Computed values

| crystal | space group | theory | result |
|---|---|---|---|
| NiCu3Te4 | P-43m | GGA-PBEsol | VRH Poisson's ratio 0.335; isotropic aggregate V_P 2.631 km s⁻¹; polycrystalline transverse sound velocity 1.311 km s⁻¹; Θ_D (elastic) 155.6 K |
| Pd2AgSn | Fm-3m | HSE | VRH Poisson's ratio 0.407 |
| Cr2Pd3Pt3 | Fmmm | GGA-PBEsol | VRH Poisson's ratio 0.307; isotropic aggregate V_P 4.998 km s⁻¹; polycrystalline transverse sound velocity 2.639 km s⁻¹; Θ_D (elastic) 362.7 K; highest Γ-point phonon frequency of the simulation cell 254.6 1/cm |
| PbHgNaSb | F-43m | GGA-PBEsol | VRH Poisson's ratio 0.379 |